compound, space group, case, theory, substitution energy [eV]
BaPd6Si4, "P-6m2, No. 187", "arsenic replacing silicon (As_Si) (8-fold site), substitution level 1/12", PET-OMat-S (machine-learned potential), 0.30